With DFT-r2SCAN, we obtain for FeNi (P-6m2) an interband part of Im ε(ω) at a photon energy of 0.5 eV of 34, an interband part of Im ε(ω) at a photon energy of 0.75 eV of 40, an interband part of Im ε(ω) at a photon energy of 1 eV of 30, an interband part of Im ε(ω) at a photon energy of 1.25 eV of 33, an interband part of Im ε(ω) at a photon energy of 1.5 eV of 34 and an interband part of Im ε(ω) at a photon energy of 2 eV of 19. Calculations on YSc₂P₃ (#71) with DFT-r2SCAN yield an interband part of Im ε(ω) at a photon energy of 0.5 eV of 1.6, an interband part of Im ε(ω) at a photon energy of 0.75 eV of 0.44, an interband part of Im ε(ω) at a photon energy of 1 eV of 5.2, an interband part of Im ε(ω) at a photon energy of 1.25 eV of 15, an interband part of Im ε(ω) at a photon energy of 1.5 eV of 15 and an interband part of Im ε(ω) at a photon energy of 2 eV of 12. With DFT-r2SCAN, we obtain for YPtAl₃ (#62) an interband part of Im ε(ω) at a photon energy of 0.5 eV of 63, an interband part of Im ε(ω) at a photon energy of 0.75 eV of 40, an interband part of Im ε(ω) at a photon energy of 1 eV of 25, an interband part of Im ε(ω) at a photon energy of 1.25 eV of 20, an interband part of Im ε(ω) at a photon energy of 1.5 eV of 20 and an interband part of Im ε(ω) at a photon energy of 2 eV of 20. Calculations on Sr₅Mg₄Al (#123) with DFT-r2SCAN yield an interband part of Im ε(ω) at a photon energy of 3 eV of 5.1 and an interband part of Im ε(ω) at a photon energy of 5 eV of 1.9. With DFT-r2SCAN, we obtain for La₂AgSi₂ (#127) an interband part of Im ε(ω) at a photon energy of 3 eV of 12 and an interband part of Im ε(ω) at a photon energy of 5 eV of 8.2. Calculations on Sc₅Au₃ (#193) with DFT-r2SCAN yield an interband part of Im ε(ω) at a photon energy of 3 eV of 12 and an interband part of Im ε(ω) at a photon energy of 5 eV of 6.2. Calculations on Sc₃Zr₄TaN₈ (#166) with DFT-r2SCAN yield an interband part of Im ε(ω) at a photon energy of 0.5 eV of 119, an interband part of Im ε(ω) at a photon energy of 0.75 eV of 33, an interband part of Im ε(ω) at a photon energy of 1 eV of 12, an interband part of Im ε(ω) at a photon energy of 1.25 eV of 5.3, an interband part of Im ε(ω) at a photon energy of 1.5 eV of 2.7 and an interband part of Im ε(ω) at a photon energy of 2 eV of 1.0. With DFT-r2SCAN, we obtain for MgCu5Au6 (Immm) an interband part of Im ε(ω) at a photon energy of 0.5 eV of 43, an interband part of Im ε(ω) at a photon energy of 0.75 eV of 17, an interband part of Im ε(ω) at a photon energy of 1 eV of 10, an interband part of Im ε(ω) at a photon energy of 1.25 eV of 5.3, an interband part of Im ε(ω) at a photon energy of 1.5 eV of 3.3 and an interband part of Im ε(ω) at a photon energy of 2 eV of 5.0. With DFT-r2SCAN, we obtain for PdAu₆ (#166) an interband part of Im ε(ω) at a photon energy of 3 eV of 7.3 and an interband part of Im ε(ω) at a photon energy of 5 eV of 4.7. With DFT-r2SCAN, we obtain for MgGa₂ (#194) an interband part of Im ε(ω) at a photon energy of 3 eV of 26 and an interband part of Im ε(ω) at a photon energy of 5 eV of 3.4. Calculations on Y4PdPt5 (C2/m) with DFT-r2SCAN yield an interband part of Im ε(ω) at a photon energy of 0.5 eV of 70, an interband part of Im ε(ω) at a photon energy of 0.75 eV of 51, an interband part of Im ε(ω) at a photon energy of 1 eV of 32, an interband part of Im ε(ω) at a photon energy of 1.25 eV of 23, an interband part of Im ε(ω) at a photon energy of 1.5 eV of 20 and an interband part of Im ε(ω) at a photon energy of 2 eV of 17. With DFT-r2SCAN, we obtain for YCuZn (P-62m) an interband part of Im ε(ω) at a photon energy of 0.5 eV of 88, an interband part of Im ε(ω) at a photon energy of 0.75 eV of 57, an interband part of Im ε(ω) at a photon energy of 1 eV of 33, an interband part of Im ε(ω) at a photon energy of 1.25 eV of 18, an interband part of Im ε(ω) at a photon energy of 1.5 eV of 14 and an interband part of Im ε(ω) at a photon energy of 2 eV of 14. Calculations on PaPt5 (F-43m) with DFT-r2SCAN yield an interband part of Im ε(ω) at a photon energy of 3 eV of 18 and an interband part of Im ε(ω) at a photon energy of 5 eV of 11. With DFT-r2SCAN, we obtain for Y₂Cu₂In₃ (#12) an interband part of Im ε(ω) at a photon energy of 0.5 eV of 59, an interband part of Im ε(ω) at a photon energy of 0.75 eV of 49, an interband part of Im ε(ω) at a photon energy of 1 eV of 51, an interband part of Im ε(ω) at a photon energy of 1.25 eV of 33, an interband part of Im ε(ω) at a photon energy of 1.5 eV of 27 and an interband part of Im ε(ω) at a photon energy of 2 eV of 18. Calculations on Sr₂Ca₃Pt₂ (#12) with DFT-r2SCAN yield an interband part of Im ε(ω) at a photon energy of 3 eV of 4.5 and an interband part of Im ε(ω) at a photon energy of 5 eV of 3.5. With DFT-r2SCAN, we obtain for LaAuZnAl₂ (#119) an interband part of Im ε(ω) at a photon energy of 3 eV of 9.9 and an interband part of Im ε(ω) at a photon energy of 5 eV of 7.2. Calculations on LaNiP (P63/mmc) with DFT-r2SCAN yield an interband part of Im ε(ω) at a photon energy of 3 eV of 9.8 and an interband part of Im ε(ω) at a photon energy of 5 eV of 7.7. Calculations on Sc₈P₃Te₃Se (#166) with DFT-r2SCAN yield an interband part of Im ε(ω) at a photon energy of 0.5 eV of 37, an interband part of Im ε(ω) at a photon energy of 0.75 eV of 19, an interband part of Im ε(ω) at a photon energy of 1 eV of 12, an interband part of Im ε(ω) at a photon energy of 1.25 eV of 8.6, an interband part of Im ε(ω) at a photon energy of 1.5 eV of 7.9 and an interband part of Im ε(ω) at a photon energy of 2 eV of 8.5. With DFT-r2SCAN, we obtain for RhPdPt2 (R-3m) an interband part of Im ε(ω) at a photon energy of 0.5 eV of 150, an interband part of Im ε(ω) at a photon energy of 0.75 eV of 97, an interband part of Im ε(ω) at a photon energy of 1 eV of 69, an interband part of Im ε(ω) at a photon energy of 1.25 eV of 42, an interband part of Im ε(ω) at a photon energy of 1.5 eV of 31 and an interband part of Im ε(ω) at a photon energy of 2 eV of 22. With r2SCAN+rVV10, we obtain for AuRuTe₄ (#10) an interband part of Im ε(ω) at a photon energy of 3 eV of 16 and an interband part of Im ε(ω) at a photon energy of 5 eV of 6.0. With DFT-r2SCAN, we obtain for MgIn6Ga2 (Immm) an interband part of Im ε(ω) at a photon energy of 0.5 eV of 192, an interband part of Im ε(ω) at a photon energy of 0.75 eV of 103, an interband part of Im ε(ω) at a photon energy of 1 eV of 65, an interband part of Im ε(ω) at a photon energy of 1.25 eV of 55, an interband part of Im ε(ω) at a photon energy of 1.5 eV of 36 and an interband part of Im ε(ω) at a photon energy of 2 eV of 17. With DFT-r2SCAN, we obtain for ScAgGa2 (P4/mmm) an interband part of Im ε(ω) at a photon energy of 0.5 eV of 29, an interband part of Im ε(ω) at a photon energy of 0.75 eV of 34, an interband part of Im ε(ω) at a photon energy of 1 eV of 26, an interband part of Im ε(ω) at a photon energy of 1.25 eV of 23, an interband part of Im ε(ω) at a photon energy of 1.5 eV of 21 and an interband part of Im ε(ω) at a photon energy of 2 eV of 19. Calculations on Y3Ag2Zn9 (Immm) with DFT-r2SCAN yield an interband part of Im ε(ω) at a photon energy of 0.5 eV of 77, an interband part of Im ε(ω) at a photon energy of 0.75 eV of 57, an interband part of Im ε(ω) at a photon energy of 1 eV of 44, an interband part of Im ε(ω) at a photon energy of 1.25 eV of 36, an interband part of Im ε(ω) at a photon energy of 1.5 eV of 28 and an interband part of Im ε(ω) at a photon energy of 2 eV of 18. Calculations on La₆Sb₂AsSe₃ (#12) with r2SCAN+rVV10 yield an interband part of Im ε(ω) at a photon energy of 0.5 eV of 10, an interband part of Im ε(ω) at a photon energy of 0.75 eV of 2.7, an interband part of Im ε(ω) at a photon energy of 1 eV of 1.2, an interband part of Im ε(ω) at a photon energy of 1.25 eV of 0.74, an interband part of Im ε(ω) at a photon energy of 1.5 eV of 0.67 and an interband part of Im ε(ω) at a photon energy of 2 eV of 4.2. Calculations on SrLaPd₂Sb₂ (#164) with r2SCAN+rVV10 yield an interband part of Im ε(ω) at a photon energy of 0.5 eV of 22, an interband part of Im ε(ω) at a photon energy of 0.75 eV of 13, an interband part of Im ε(ω) at a photon energy of 1 eV of 9.6, an interband part of Im ε(ω) at a photon energy of 1.25 eV of 11, an interband part of Im ε(ω) at a photon energy of 1.5 eV of 17 and an interband part of Im ε(ω) at a photon energy of 2 eV of 11. With DFT-r2SCAN, we obtain for CoRhGaAl (#216) an interband part of Im ε(ω) at a photon energy of 0.5 eV of 21, an interband part of Im ε(ω) at a photon energy of 0.75 eV of 14, an interband part of Im ε(ω) at a photon energy of 1 eV of 17, an interband part of Im ε(ω) at a photon energy of 1.25 eV of 19, an interband part of Im ε(ω) at a photon energy of 1.5 eV of 22 and an interband part of Im ε(ω) at a photon energy of 2 eV of 17. Calculations on Sr₃In₂GeSi (#44) with DFT-r2SCAN yield an interband part of Im ε(ω) at a photon energy of 3 eV of 13 and an interband part of Im ε(ω) at a photon energy of 5 eV of 5.7. Calculations on LaZn₃ (#166) with DFT-r2SCAN yield an interband part of Im ε(ω) at a photon energy of 0.5 eV of 97, an interband part of Im ε(ω) at a photon energy of 0.75 eV of 68, an interband part of Im ε(ω) at a photon energy of 1 eV of 39, an interband part of Im ε(ω) at a photon energy of 1.25 eV of 39, an interband part of Im ε(ω) at a photon energy of 1.5 eV of 30 and an interband part of Im ε(ω) at a photon energy of 2 eV of 23. With DFT-r2SCAN, we obtain for BaMgPt (#129) an interband part of Im ε(ω) at a photon energy of 0.5 eV of 33, an interband part of Im ε(ω) at a photon energy of 0.75 eV of 31, an interband part of Im ε(ω) at a photon energy of 1 eV of 43, an interband part of Im ε(ω) at a photon energy of 1.25 eV of 33, an interband part of Im ε(ω) at a photon energy of 1.5 eV of 19 and an interband part of Im ε(ω) at a photon energy of 2 eV of 11. With DFT-r2SCAN, we obtain for ThNiAl4Si2 (P4/mmm) an interband part of Im ε(ω) at a photon energy of 0.5 eV of 76, an interband part of Im ε(ω) at a photon energy of 0.75 eV of 43, an interband part of Im ε(ω) at a photon energy of 1 eV of 44, an interband part of Im ε(ω) at a photon energy of 1.25 eV of 33, an interband part of Im ε(ω) at a photon energy of 1.5 eV of 26 and an interband part of Im ε(ω) at a photon energy of 2 eV of 24. Calculations on Ta₂Ni₂Rh (#127) with DFT-r2SCAN yield an interband part of Im ε(ω) at a photon energy of 0.5 eV of 33, an interband part of Im ε(ω) at a photon energy of 0.75 eV of 37, an interband part of Im ε(ω) at a photon energy of 1 eV of 40, an interband part of Im ε(ω) at a photon energy of 1.25 eV of 34, an interband part of Im ε(ω) at a photon energy of 1.5 eV of 24 and an interband part of Im ε(ω) at a photon energy of 2 eV of 19. With DFT-r2SCAN, we obtain for Ca₂Ag₃ (#64) an interband part of Im ε(ω) at a photon energy of 0.5 eV of 80, an interband part of Im ε(ω) at a photon energy of 0.75 eV of 49, an interband part of Im ε(ω) at a photon energy of 1 eV of 27, an interband part of Im ε(ω) at a photon energy of 1.25 eV of 19, an interband part of Im ε(ω) at a photon energy of 1.5 eV of 14 and an interband part of Im ε(ω) at a photon energy of 2 eV of 6.7.